Compound; System; Theory; Remark; Result
SiBCN glass (H atomic fraction 8%, model stoichiometry Si₂₈B₂₄N₅₄C₈H₁₀); reaction Si-C + NH3 → Si-NH2 + H-C of one molecule with one Si-C bond, at one 1.88 Å bond picked as typical, with the attacked Si bonded to 3 N and 1 C, and the leaving C to 1 B and 3 Si at angles of 77°, 99° and 115° to the bond, with the molecule beside it, before it reacts; r2SCAN+rVV10; "the glass is a bond-switching model; other bonds change too"; "distance from the attacked Si to the leaving C 1.87 Å; distance from the attacked Si to the molecule's N 3.29 Å; distance from the molecule's N to the transferred H 1.03 Å; distance from the leaving C to the transferred H 5.10 Å"
organosilica glass (SiCOH) with Si:CH3 = 3:1 (model composition Si₃₀C₁₀O₅₅H₃₀); reaction Si-CH3 + HCl → Si-Cl + CH4 of one molecule with one Si-CH3 bond, at one 1.84 Å bond picked as typical, with the attacked Si bonded to 3 O and 1 C, and the leaving C to 3 H and 1 Si at angles of 107°, 113° and 114° to the bond, with the molecule beside it, before it reacts; r2SCAN+rVV10; the glass is a bond-switching model; "distance from the attacked Si to the leaving C 1.84 Å; distance from the attacked Si to the molecule's Cl 6.10 Å; distance from the molecule's Cl to the transferred H 1.29 Å; distance from the leaving C to the transferred H 4.48 Å"
a-SiC:H (42 at.% H, Si₄₀C₄₄H₆₀); reaction Si-C + NH3 → Si-NH2 + H-C of one molecule with one Si-C bond, at one 1.91 Å bond picked as typical, with the attacked Si bonded to 4 C, and the leaving C to 1 H and 3 Si at angles of 107°, 111° and 115° to the bond, with the molecule beside it, before it reacts; r2SCAN+rVV10; the glass is a bond-switching model; "distance from the attacked Si to the leaving C 1.92 Å; distance from the attacked Si to the molecule's N 3.24 Å; distance from the molecule's N to the transferred H 1.01 Å; distance from the leaving C to the transferred H 4.09 Å"
hydrogenated amorphous silicon carbonitride (a-SiCN:H, 39 at.% H, Si₃₆N₂₂C₂₈H₅₄ cell); reaction Si-C + HCl → Si-Cl + H-C of one molecule with one Si-C bond, at one 1.85 Å bond picked as typical, with the attacked Si bonded to 1 H, 1 N and 2 C, and the leaving C to 1 H and 3 Si at angles of 106°, 110° and 116° to the bond, with the molecule beside it, before it reacts; r2SCAN+rVV10; the glass is a bond-switching model; "distance from the attacked Si to the leaving C 1.85 Å; distance from the attacked Si to the molecule's Cl 4.50 Å; distance from the molecule's Cl to the transferred H 1.30 Å; distance from the leaving C to the transferred H 4.54 Å"
hydrogenated amorphous silicon carbonitride (a-SiCN:H, 21 at.% H, Si₄₆N₃₂C₂₆H₂₈ cell); reaction Si-C + H2O → Si-OH + H-C of one molecule with one Si-C bond, at one 1.92 Å bond picked for a low transition state, with the attacked Si bonded to 1 H, 1 N and 2 C, and the leaving C to 1 H and 3 Si at angles of 97°, 112° and 133° to the bond, with the molecule beside it, before it reacts; r2SCAN+rVV10; the glass is a bond-switching model; "distance from the attacked Si to the leaving C 1.94 Å; distance from the attacked Si to the molecule's O 1.98 Å; distance from the molecule's O to the transferred H 0.98 Å; distance from the leaving C to the transferred H 2.98 Å"
SiOCN glass (H atomic fraction 11%, model stoichiometry Si₄₀O₄₀N₁₈C₁₀H₁₄); reaction Si-C + HF → Si-F + H-C of one molecule with one Si-C bond, at one 1.84 Å bond picked as typical, with the attacked Si bonded to 1 O and 3 C, and the leaving C to 2 H and 2 Si at angles of 105°, 109° and 114° to the bond, with the molecule beside it, before it reacts; r2SCAN+rVV10; the glass is a bond-switching model; "distance from the attacked Si to the leaving C 1.86 Å; distance from the attacked Si to the molecule's F 2.65 Å; distance from the molecule's F to the transferred H 0.97 Å; distance from the leaving C to the transferred H 2.64 Å"
organosilicate glass (SiCOH) with CH3/Si = 2/3 (Si₂₇C₁₈O₄₅H₅₄ model); reaction Si-CH3 + H2S → Si-SH + CH4 of one molecule with one Si-CH3 bond, at one 1.84 Å bond picked for a low transition state, with the attacked Si bonded to 3 O and 1 C, and the leaving C to 3 H and 1 Si at angles of 109°, 112° and 112° to the bond, with the molecule beside it, before it reacts; r2SCAN+rVV10; the glass is a bond-switching model; "distance from the attacked Si to the leaving C 1.84 Å; distance from the attacked Si to the molecule's S 4.45 Å; distance from the molecule's S to the transferred H 1.34 Å; distance from the leaving C to the transferred H 4.48 Å"
Si₄₂C₁₀O₆₄ model of amorphous silicon oxycarbide containing 9 at.% carbon and no hydrogen; reaction Si-C + H2O → Si-OH + H-C of one molecule with one Si-C bond, at one 1.89 Å bond picked as typical, with the attacked Si bonded to 2 O and 2 C, and the leaving C to 4 Si at angles of 84°, 103° and 112° to the bond, in the product; r2SCAN+rVV10; the glass is a bond-switching model; "distance from the attacked Si to the leaving C 2.97 Å; distance from the attacked Si to the molecule's O 1.66 Å; distance from the molecule's O to the transferred H 3.45 Å; distance from the leaving C to the transferred H 1.11 Å"
OSG (SiCOH) with one methyl group per Si atom (modeled as Si₂₂C₂₂O₃₃H₆₆); reaction Si-CH3 + NH3 → Si-NH2 + CH4 of one molecule with one Si-CH3 bond, at one 1.84 Å bond picked for a low product, with the attacked Si bonded to 3 O and 1 C, and the leaving C to 3 H and 1 Si at angles of 110°, 112° and 112° to the bond, with the molecule beside it, before it reacts; r2SCAN+rVV10; the glass is a bond-switching model; "distance from the attacked Si to the leaving C 1.84 Å; distance from the attacked Si to the molecule's N 4.78 Å; distance from the molecule's N to the transferred H 1.02 Å; distance from the leaving C to the transferred H 6.12 Å"